1. wurtzite AlN (space group P63mc), Co on Al's site, charge -1, spin 3/2, about C3v symmetry, nucleus: Al with 4 N at 1.84 to 1.91 Å, 3.11 Å from the atom with the most spin, mean of 6 alike: HSE06 (remark: the isotropic part lacks core polarization) smallest-magnitude principal value of the ²⁷Al hyperfine tensor 0.37 MHz, principal ²⁷Al hyperfine coupling of second-largest magnitude 0.69 MHz, largest-magnitude principal value of the ²⁷Al hyperfine tensor 2.23 MHz
2. HfZrO4 (hafnium zirconate) (space group Pc), N_O–Al_Zr complex, polar orthorhombic phase, Hf and Zr in alternate (001) planes, charge +1, spin 1/2, on the O site with 1 Hf and 2 Zr at a mean 2.11 Å, about C1 symmetry, nucleus: Al with 4 O at 1.81 to 2.01 Å and 1 N at 1.93 Å, part of the defect, 1.93 Å from the atom with the most spin: HSE06 (remark: the isotropic part lacks core polarization) smallest-magnitude principal value of the ²⁷Al hyperfine tensor -31.9 MHz, principal ²⁷Al hyperfine coupling of second-largest magnitude -33.5 MHz, largest-magnitude principal value of the ²⁷Al hyperfine tensor -34.5 MHz
3. alpha-Al2O3 (space group R-3c), interstitial Ru, charge +1, spin 1/2, about Ci symmetry, nucleus: Al with 6 O at 1.84 to 2.05 Å, 2.84 Å from the atom with the most spin, mean of 2 alike: HSE06 (remark: the isotropic part lacks core polarization) smallest-magnitude principal value of the ²⁷Al hyperfine tensor -1.77 MHz, principal ²⁷Al hyperfine coupling of second-largest magnitude -3.78 MHz, largest-magnitude principal value of the ²⁷Al hyperfine tensor -3.94 MHz
4. rutile tin(IV) oxide (space group P42/mnm), Ga_Sn–Al_Sn complex, charge -1, spin 1/2, about Cs symmetry, nucleus: Al with 6 O at 1.87 to 2.09 Å, part of the defect, 2.09 Å from the atom with the most spin: HSE06 (remark: the isotropic part lacks core polarization) smallest-magnitude principal value of the ²⁷Al hyperfine tensor -11.3 MHz, principal ²⁷Al hyperfine coupling of second-largest magnitude -14.1 MHz, largest-magnitude principal value of the ²⁷Al hyperfine tensor -14.3 MHz
5. diamond (carbon), Mg_C–Al_C complex, charge +1, spin 1, about C3v symmetry, nucleus: Al with 9 C at 1.78 to 2.11 Å and 1 Mg at 2.12 Å, part of the defect, 3.63 Å from the atom with the most spin: HSE06 (remark: the isotropic part lacks core polarization) smallest-magnitude principal value of the ²⁷Al hyperfine tensor -4.88 MHz, principal ²⁷Al hyperfine coupling of second-largest magnitude -4.96 MHz, largest-magnitude principal value of the ²⁷Al hyperfine tensor -4.96 MHz